monoclinic Si2TeS3 [Cm] by HSE06+D3 (remark: doubtful: the cell and its end members may not have kept one structure) => excess enthalpy over a mechanical mixture of Ibam SiS2 and Ibam SiTe2 22.56 meV per atom